HfNb2Ga2 [P4/mbm]
functional: PBEsol
formation energy: -0.45 eV per atom

(001) B19 PtV surface, 14.2 Å thick film
functional: HSE06
density of states within about 0.2 eV of the Fermi level: 0.822 states/eV per atom

Cd<sub>5</sub>MgS<sub>4</sub>Te<sub>2</sub> [Cm, No. 8]
functional: HSE06
computed widest gap near the Fermi level: 1.664 eV
computed gap between filled and empty levels: 1.664 eV

Al<sub>3</sub>AsSb<sub>2</sub> [P6<sub>3</sub>mc, No. 186], Al<sub>As</sub> (q = 0), periodic cell with 48 atoms
functional: r2SCAN
mean outward shift of the defect site's first shell of neighbours: 0.073 Å
largest shift of a host atom: 0.105 Å

Co-Pt-Ni compound CoPt<sub>2</sub>Ni<sub>2</sub> [R3m, No. 160]
functional: EAM (force field)
lowest optical phonon at the zone centre (negative if imaginary): 57.23 cm⁻¹

RuRh2Ga3 [P-3m1], neutral Ru vacancy, 36-atom cell, from the pure elements
functional: PBEsol
formation energy: 0.73 eV

rock-salt MgSe [Fm-3m]
functional: LC-ωPBE
computed widest gap near the Fermi level: 7.830 eV
computed gap between filled and empty levels: 7.830 eV
measured: MgSe (zincblende, F-43m): band gap 4.0 eV

AgZn2GaSe4 [Pm], P substituting for Se (next to 1 Ga and 3 Zn), 1 in 16
functional: r2SCAN
substitution energy: 1.05 eV